Computed values

[SCAN+rVV10] AlGaTeSSe in P1, #1: average volume per atom = 25.9 Å^3/atom